MACE-MPA-0 (machine-learned potential) predicts that the (110) surface of MgAl2GeO6 (C2/c) (12.5 Å film) has a surface energy of 0.85 J/m².